ZnAu2F8 (P21/c, monoclinic), substitutional O on the F site, site multiplicity 4, Wyckoff letter e, coordinates 0.07 0.1 0.19 by hybrid DFT (HSE06) (remark: further charges may be stable) => transition level above valence band (0/-1) 3.43 eV, transition level below conduction band (0/-1) 0.49 eV
Ba3(BO3)P (P63/mmc, hexagonal), P vacancy, in the growth environment that most promotes this defect by r2SCAN with HSE06 band edges (remark: further charges may be stable) => formation energy with Fermi level in mid gap 0.43 eV